Calculated properties

When MoIr3Co2 [P-6m2] (using the MoCu3Co2 cell parameters) is calculated with DFT-PBEsol, the magnetization M is 0.50 Bohr magnetons per atom. When VMo5Ge2 [P-4m2] is calculated with TM, the electronic DOS in a window of about ±0.2 eV centered on the Fermi energy is 0.504 states/eV per atom.